First-principles data

A vacancy of Se next to interstitial H in zinc-blende ZnSe (F-43m) (charge -1, atom: Se with 4 Zn at 2.43 to 2.86 Å, 3.7 Å from the defect) was studied in r²SCAN (remark: the vacancy's electrons may be shared out unevenly), where its QTAIM atomic charge of Se in the ground state equals -0.81 e and its shift in the QTAIM atomic charge of Se from its value in the defect-free crystal equals -0.01 e.